Calculated properties

freestanding (111)-oriented Hf0.5Zr0.5O2 thin film 6 cation layers thick, cut from the ferroelectric orthorhombic Pca2_1 phase, polar axis c, Hf and Zr in alternate planes, with 1 × (OH⁻ added on the positive face and H⁺ added on the negative face), doped with 2 Y for Hf and 1 O vacancy per 45 Å² cell, dopants in the middle layers / r²SCAN+rVV10 (remark: not checked against measurements; the doped film is only metastable; sensitive to the arrangement of H; its sign can depend on which middle layer the dopants took) / ΔE_vac(doped) − ΔE_vac(undoped) with ΔE_vac taken as positive minus negative polar face: 0.08 eV
cubic Sc2O3, N on the O site, charge +4, C1 symmetry, local vibrational mode: the highest of 2 / PBEsol at r²SCAN's lattice (remark: its lab check passed, but had no case like this) / mode frequency (harmonic): 1083 cm-1
Si–N bond cleavage in water of the SiON model cluster Si(OSiH3)(NH2)2–NHSiH3 by F⁻ accompanied by NH4⁺, 3 further explicit waters, etchant at 1 mol/L, its parts already together, associative path / ωB97M-V/SMD//B3LYP-D4 (remark: this method missed its lab check) / electronic energy of the post-reaction complex with respect to the separated reactants: -110.4 kJ/mol
La2O3(0001) (hexagonal, hydroxylated, 10.0 OH/nm²), C atom (in C2H6AlO; bonded to 3 H and C) of the adsorbed product of the step O-AlEt2* + H2O → O-AlEt(OH)* + C2H6 (earlier: AlEt3 monomer binds at O-H and loses Et as C2H6), coverage 0.83 per nm² / r²SCAN ΔSCF on r²SCAN+rVV10 geometries (remark: not checked against measurements; one of several forms of this termination; the surface is metastable, as it has a lower form; the product may have lower forms; a little less sure, as it converged slowly) / C 1s core-level shift with respect to C bound to 3 H and one C in gas-phase triethylaluminum: -1.30 eV / final-state component of the C 1s core-level shift (CLS) vs. C bonded to 3 H and C in gas-phase triethylaluminum: -1.00 eV
bixbyite Y2O3, Co on the Y site, charge -2, spin 1, on the Y site with 6 O at a mean 2.28 Å, about C1 symmetry / HSE06 / total spin-up minus spin-down population of the Co atoms: 2.13 electrons / total spin-up minus spin-down population of the O atoms: -0.02 electrons / total spin-up minus spin-down population of the Y atoms: -0.11 electrons
an intermediate of the gas-phase protolysis TaI5 + HN(CH3)2 → Ta(N(CH3)2)I4 + HI, singlet, whose only reacting bonds are the old H-N and the new Ta-N / ωB97X-D3(BJ) / length of the Ta–I bond that is cleaved in the reaction: 4.42 Å / Ta-I MBO (bond broken on reaction): 0.10 / length of the H–N bond that is cleaved in the reaction: 1.08 Å / H-N MBO (bond broken on reaction): 0.70 / Ta-N bond distance (bond that forms during the reaction): 2.22 Å / Ta-N MBO (bond formed on reaction): 0.63
SiC (F-43m), substitutional W on the Si site at the C core of the Lomer edge dislocation, Burgers vector 1/2⟨110⟩, line along ⟨110⟩, glide plane (001), core structure: 5/7 ring, one defect per 12.3 Å of line / r²SCAN (remark: this method missed its lab check in Si; may be much too strong, as the cell's other dislocations add to the shear; the crystal between the cell's cores is strongly sheared) / binding energy to the dislocation (positive = attractive) at a Fermi level 0.34 eV above the VBM: 0.81 eV / binding energy to the dislocation (positive = attractive) at a Fermi level 1.66 eV above the VBM: 1.69 eV
vacant oxygen site near the boundary between the Al2O3 overlayer and gallium-terminated GaAs(001), 5.9 Å into the amorphous Al2O3 from interface 2, the lower cation-terminated (001) face of GaAs against Al2O3, at a site bonded to 3 Al / HSE06 (remark: one site in one model) / net spin polarization N↑ − N↓ in charge state 0: 0.00 Bohr magnetons / shortest Al-Al distance across the vacancy in charge state 0: 2.75 Å